Simulation summary

splitting of Ti(HBr)(NH2)Br* into Ti(NH2)Br* + HBr* on the mixed nitrogen/titanium-terminated TiN(100) surface was studied in rev-vdW-DF2 (remark: freeing the products takes more than this barrier; a reactant or product has no intact minimum), where its Ti–Br distance in the transition state, breaking bond equals 3.38 Å, its modulus of the imaginary harmonic frequency of the transition structure on a rigid slab equals 28 cm^-1, its q_Bader(ads) at the TS equals -0.15 e and its ZPE correction to Ea,fwd equals 0.00 eV.